Calculated properties

Si2CN4 [Aea2], Sr on C's site by r²SCAN (remark: this charge state isn't settled) -> nearest-neighbour Sr–N distance, charge state -2 2.19 Å, off-centre displacement of the Sr atom at charge -2 1.85 Å